| compound | method | remark | result | expt. |
|---|---|---|---|---|
| R-3c InF3(10-11) on Pnma GeSe(100) | r2SCAN+rVV10 | - | work of separation 0.437 J/m²; shortest distance across 2.21 Å; interface dipole 2.94 eV | - |
| cubic InAs(110) covered by α-SrTa2O6(001) | r2SCAN+rVV10 with HSE06 band edges | - | valence offset (film less substrate) -2.98 eV; conduction offset (film less substrate) 1.53 eV | - |
| zinc-blende ZnTe(110) covered by tetragonal Ba2ZnN2(110) | r2SCAN+rVV10 | - | work of separation 0.732 J/m²; shortest distance across 2.02 Å; interface dipole -2.09 eV | - |
| film of hexagonal Ti(10-10) on cubic CdTe(110) | r2SCAN+rVV10 with HSE06 band edges | this method failed a lab check: a barrier's change between two metals on one substrate | electron barrier -0.129 eV; hole barrier 1.42 eV | Ti on CdTe: Schottky barrier for holes = 1.15 eV |
| tetragonal NiSi3P4(100) covered by fcc Pt(100) | r2SCAN+rVV10 | - | shortest distance across 2.24 Å; interface dipole 0.552 eV | - |
| VSi2 deposited on InGaAs2(001) | DFT (r2SCAN) | - | interface energy 1.49 J/m² | - |
| Au(110) contact to 1L MoSe2 | r2SCAN+rVV10 | - | unrelaxed work of separation 0.819 J/m²; spacing 2.56 Å; work function of the contact 5.01 eV; change of vacuum level on adding the sheet -0.636 eV | - |
| junction between GaAsSb (12.5% Sb) and InGaAs (12.5% In), strained to In0.125Ga0.875As (001) | HSE06 with spin–orbit coupling | - | electron barrier from the first layer into the second -0.0867 eV; hole barrier from the first layer into the second 0.144 eV; calculated first layer's gap 0.994 eV; calculated second layer's gap 1.05 eV | - |
| β-quartz-type aluminum arsenate | DFT (r2SCAN) | - | strain at the best match to Si(111) that keeps its symmetry 16.6 %; smallest cell that fits Si(111) within 2% 167 Å² | - |
| In(101) on Mo2N(100) (anti-anatase structure) | r2SCAN+rVV10 | - | work of separation 2.14 J/m²; work of adhesion (at most twice the metal's surface energy) 1.03 J/m²; contact angle 0 degrees; spacing 2.37 Å | - |
| Fd-3m Si(111) on Fm-3m Mg2Ge(111) | r2SCAN+rVV10 with HSE06 band edges | - | valence offset (film less substrate) -0.232 eV; conduction offset (film less substrate) 0.463 eV | - |
| C2/m In2Si2O7(110) on Pnnm FeAs2(010) | r2SCAN+rVV10 with HSE06 band edges | - | valence offset (film less substrate) -3.08 eV; conduction offset (film less substrate) 0.374 eV | - |
| cubic Si(100) covered by tetragonal Sr2Nb5O9(001) | r2SCAN+rVV10 | - | shortest distance across 3.20 Å; interface dipole -3.43 eV | - |
| triclinic HfZrO4(001) [baddeleyite (001)] covered by WC-type MoP(10-10), fit 2 | r2SCAN+rVV10 | - | shortest distance across 1.63 Å; interface dipole 0.304 eV | - |
| tetragonal SnO2(101) covered by orthorhombic Te2SO7(010), fit 2 | r2SCAN+rVV10 with HSE06 band edges | - | valence offset (film less substrate) -1.54 eV; conduction offset (film less substrate) 0.435 eV | - |
| rhombohedral KLaO2(10-14) covered by trigonal Sb2Te(0001), fit 2 | r2SCAN+rVV10 | this method failed a lab check: work of separation | work of separation 0.336 J/m² | - |
| MoSe2 on MoS2 | r2SCAN+rVV10 with HSE06 band edges | this method failed a lab check: barrier for holes | hole barrier from the lower sheet into the upper -0.615 eV | - |
| film of hexagonal Ru(0001) on palmierite-type Ba3P2O8(0001) | r2SCAN+rVV10 with HSE06 band edges | this method failed a lab check: a barrier's change between two metals on one substrate | electron barrier 2.87 eV; hole barrier 4.19 eV | - |
| film of CrB-type TaB(010) on orthorhombic ZrGeTe4(010) | r2SCAN+rVV10 with HSE06 band edges | this method failed a lab check: a barrier's change between two metals on one substrate | electron barrier 0.243 eV; hole barrier 0.396 eV | - |
| junction between SrZrO3 and LaScO3, strained to KNbO3 (001) | a dielectric-dependent hybrid with spin–orbit coupling | this method failed a lab check: barrier for electrons | electron barrier from the first layer into the second 0.855 eV | - |
| junction between ZnCdTe (12.5% Zn) and MgSeTe (50% Te), strained to Zn0.25Cd0.75Te (001) | HSE06 with spin–orbit coupling | - | electron barrier from the first layer into the second 0.654 eV; hole barrier from the first layer into the second 0.850 eV; calculated first layer's gap 1.30 eV; calculated second layer's gap 2.81 eV | - |
| MoSe2 on PtTeS | r2SCAN+rVV10 with HSE06 band edges | this method failed a lab check: barrier for holes | hole barrier from the lower sheet into the upper -0.697 eV | - |
| cubic TaN(100) covered by hexagonal Pr(0001) | r2SCAN+rVV10 | - | work of separation 2.55 J/m²; shortest distance across 2.51 Å; contact potential 0.333 eV | - |
| orthorhombic CaTiO3(100) covered by cubic RuAl(110) | r2SCAN+rVV10 | this method failed a lab check: work of separation | work of separation 1.76 J/m² | - |